[HSE06] PbSn5Te6 (C2/m), I substituting for Te (site 1 of 2), 1 in 18: calculated gap between the highest occupied and lowest unoccupied levels = 0.000 eV